Calculated properties

| Crystal | System | Theory | Remark | Reaction energy of the conversion [eV] |
|---|---|---|---|---|
| bare amorphous HfO2 | reaction Hf* + NbCl5(g) → [1 Nb in Hf's place, with 1 Cl adsorbed]* + HfCl4(g) at a top Hf atom (originally bonded to 5 O), 1.19 nm² cell | ωB97M-V//r2SCAN+rVV10 | not checked against measurements; one patch of a glass that a learned potential made | -1.54 |